Simulation summary

crystal  space group  observed  method  remark  result
AlCuCo  F-43m  -  DFT-PBE  doubtful  C11 116.1 GPa; Poisson's ratio (Voigt–Reuss–Hill average) 0.484; longitudinal sound speed in the polycrystalline material 4.450 km s⁻¹; elastic Debye temperature θ_D 109.4 K
LuYLa2O6  P3m1  -  SevenNet-0 (machine-learned potential)  -  C11 188.8 GPa; C12 143.4 GPa; C13 78.35 GPa; C33 145.6 GPa; C44 54.17 GPa
MoAsF  R3m  -  PET-MAD-S 1.6+D3(BJ) (machine-learned potential)  -  C11 128.8 GPa; C12 48.47 GPa; C13 17.41 GPa; C33 44.27 GPa; C44 -0.36 GPa
Cd4Ag5Mg  P4/mmm  -  SevenNet-l3i5 (machine-learned potential)  doubtful: it relaxed to a cell whose proportions differ from the given one's by over 8%  C11 67.50 GPa; C12 72.65 GPa; C13 73.77 GPa; C33 95.12 GPa; C44 24.13 GPa
AlAg2F5  P4/mmm  -  PET-MAD-S 1.6 (machine-learned potential)  doubtful: the cell is unstable against strain in DFT  C11 81.76 GPa; C12 4.84 GPa; C13 35.86 GPa; C33 167.3 GPa; C44 -3.10 GPa
zinc-blende cuprous iodide  -  C11 = 45.1 GPa (sphalerite), C12 = 30.7 GPa (sphalerite)  WC  -  C11 62.94 GPa; C12 48.07 GPa
VTiO4  I-4m2  -  PET-OMat-S (machine-learned potential)  -  C11 109.3 GPa; C12 329.2 GPa; C13 128.8 GPa; C33 189.1 GPa; C44 45.16 GPa
double perovskite caesium silver indium bromide  -  -  DFT-PBEsol  doubtful: the cell is unstable against strain in DFT  C11 -26.31 GPa; C12 56.32 GPa; C44 9.78 GPa
In4AgNi  I422  -  SevenNet-0 (machine-learned potential)  -  C11 65.12 GPa; C12 56.83 GPa; C13 50.49 GPa; C33 70.14 GPa; C44 -1.50 GPa
Sn3Ge3P2N6  P-6  -  MACE-MPA-0 (machine-learned potential)  -  C11 54.79 GPa; C12 110.8 GPa; C13 42.86 GPa; C33 176.1 GPa; C44 23.10 GPa; highest Γ-point phonon frequency of the simulation cell 664.0 cm⁻¹
TiCu2Al  P4mm  -  EAM (force field)  doubtful: it relaxed to a cell whose proportions differ from the given one's by over 8%  C11 60.95 GPa; C12 80.43 GPa; C13 72.94 GPa; C33 99.64 GPa; C44 47.38 GPa
MgCd3Zn4O8  R-3m  -  SevenNet-l3i5 (machine-learned potential)  -  C11 129.0 GPa; C12 203.4 GPa; C13 107.5 GPa; C33 232.5 GPa; C44 42.46 GPa; highest Γ-point phonon frequency of the simulation cell 476.3 cm⁻¹
Ti2PbSrO6  P4mm  -  LDA+U  doubtful: the cell is unstable against strain in DFT  C11 358.5 GPa; C12 125.7 GPa; C13 118.2 GPa; C33 365.7 GPa; C44 114.2 GPa
Pb2Al2ZrCa  I4mm  -  DFT (LDA)  -  C11 116.9 GPa; C12 63.86 GPa; C13 35.96 GPa; C33 113.0 GPa; C44 -5.93 GPa
Ti2RbCP  P4mm  -  DFT-r2SCAN  doubtful  C11 135.8 GPa; C12 65.07 GPa; C13 15.22 GPa; C33 60.23 GPa; C44 0.22 GPa
Ag3La  Fm-3m  -  DFT-r2SCAN  -  C11 73.42 GPa; C12 66.35 GPa; C44 -7.15 GPa
PbSiAs2  R3m  -  SevenNet-0+D3(BJ) (machine-learned potential)  -  C11 35.48 GPa; C12 19.30 GPa; C13 26.74 GPa; C33 64.90 GPa; C44 -7.71 GPa
SnZr2HfO8  P-42m  -  SevenNet-0 (machine-learned potential)  -  C11 166.3 GPa; C12 272.4 GPa; C13 128.3 GPa; C33 418.1 GPa; C44 -29.07 GPa; highest Γ-point phonon frequency of the simulation cell 681.3 cm⁻¹
TiZr2HfO8  I-4  -  DFT-PBEsol  doubtful: the cell is unstable against strain in DFT  C11 399.7 GPa; C12 170.9 GPa; C13 96.14 GPa; C33 316.2 GPa; C44 13.76 GPa
CuAgClBr  P3m1  -  PET-MAD-S 1.6+D3(BJ) (machine-learned potential)  -  C11 45.02 GPa; C12 38.44 GPa; C13 42.35 GPa; C33 71.68 GPa; C44 -5.31 GPa
lithium bismuthate  R-3  -  DFT-PBE  -  C11 154.1 GPa; C12 71.45 GPa; C13 11.84 GPa; C33 69.09 GPa; C44 1.17 GPa; highest Γ-point phonon frequency of the simulation cell 518.4 cm⁻¹